Computed values

When the neutral Li_i defect in ordered In0.25Al0.75Sb (I-42m) (32-atom cell, from the pure elements) is calculated with r2SCAN+SOC (remark: doubtful: it includes the strain energy of another functional's geometry), the formation energy is 0.36 eV.

When the neutral V_Te defect in SSnTe (Imma) (36-atom cell, from the pure elements) is calculated with r2SCAN, the formation energy is 0.74 eV.

We ran MACE-MPA-0 (machine-learned potential) on a neutral Rh-on-B antisite in RhB (P63/mmc) (32-atom cell, B-rich) and found that its formation energy is 4.56 eV.

We ran MACE-MPA-0 (machine-learned potential) on the neutral V_B defect (site 3 of 3) in tantalum tungsten boride Ta3W3B4 (C2) (30-atom cell, from the pure elements) and found that its formation energy is 2.29 eV.

When the neutral Ge_Pt defect (site 2 of 5) in magnesium platinum germanide Mg3Pt12Ge (P4/mmm) (32-atom cell, from the pure elements) is calculated with r2SCAN+D3(BJ)-ATM, the formation energy is 0.76 eV.

When a neutral Ta vacancy (site 2 of 2) in Ta3WTi2C6 (P-1) (24-atom cell, from the pure elements) is calculated with PBEsol, the formation energy is 4.87 eV.

We ran r2SCAN on a neutral N interstitial in Sc2S (P63mc) (24-atom cell, Sc-rich) and found that its formation energy is -4.07 eV.

We ran r2SCAN on a neutral Sn vacancy in BaAu2AlSn (P4/nmm) (30-atom cell, from the pure elements) and found that its formation energy is 0.68 eV.

We ran r2SCAN on the neutral V_Hf defect in intermetallic Mg5HfAg4 (P4/mmm) (40-atom cell, from the pure elements) and found that its formation energy is 1.83 eV.

We ran HSE06 on the neutral V_Y defect in yttrium zirconium nitride YZrN2 (P4/mmm) (32-atom cell, from the pure elements) (remark: doubtful: it includes the strain energy of another functional's geometry) and found that its formation energy is 4.71 eV.

When the neutral V_Mg defect (site 3 of 4) in intermetallic Ca3Mg7Ag4 (C2/m) (42-atom cell, from the pure elements) is calculated with MACE-MPA-0 (machine-learned potential), the formation energy is 1.01 eV.

We ran LDA on a neutral H interstitial in Ga7AlP8 (Pm) (32-atom cell, from the pure elements) (remark: doubtful: it includes the strain energy of another functional's geometry) and found that its formation energy is 1.49 eV.